Calculated properties

At the PET-OMat-S (machine-learned potential) level, PbSi2 (space group No. 187) shows an E_f of 0.4 eV atom⁻¹. At the SevenNet-0 (machine-learned potential) level, Sc2In4O9 (space group No. 8) shows a mean atomic volume of 12 Å³/atom. At the r²SCAN level, a neutral O interstitial (O_i) in MgZn2O3 (space group No. 8) (36-atom simulation cell) shows a greatest distance moved by any host atom of 0.770 angstrom. At the PBEsol level, CdMgS2 (space group No. 156) shows a calculated widest band gap in the vicinity of the Fermi level of 1.899 eV and a calculated highest occupied to lowest unoccupied eigenvalue gap of 1.899 eV. According to HSE06@PBE, a (11-20) slab of GaAlAs2 (space group No. 156) (4.0 Å thick film) has a calculated band gap Eg of 2.6 eV. At the r²SCAN level, TiMo2WGe8 (space group Pm) (remark: doubtful: it includes the strain energy of another functional's geometry) shows a mixing energy relative to TiMo3Ge8 and TiW3Ge8 in the Pm structure of -0.264 meV per atom. At the LDA level, Na2ClBr (space group R-3m) shows an a-axis length of 3.978 angstrom and a c of 19.49 angstrom. According to revPBE, a neutral Pb vacancy defect (Vac_Pb) (6-fold site) in Pb3ZrTi2O9 (space group No. 6) (30-atom simulation cell) has a calculated widest band gap in the vicinity of the Fermi level of 1.276 eV and a calculated highest occupied to lowest unoccupied eigenvalue gap of 0.883 eV. According to PBE0@PBE, theta-Al2O3 has a calculated band gap Eg of 7.0 eV. Measurements on it find a band gap of 7.4 eV (θ). At the revPBE level, Se substituting for S in galena (PbS) (space group Fm-3m) (1 in 16) shows a calculated widest band gap in the vicinity of the Fermi level of 0.459 eV and a calculated highest occupied to lowest unoccupied eigenvalue gap of 0.459 eV. As measured, undoped PbS (NaCl type, Fm-3m) has a band gap of 0.42 eV. At the EAM (force field) level, the (110) surface of B2 CoAl (space group Pm-3m) (10.0 Å film) shows a surface energy γ of 2.8 J/m^2. At the r²SCAN level, NaNO2 (space group No. 44) shows a calculated band gap Eg of 2.8 eV. In experiments on it, the optical gap is 3.14 eV (293 K).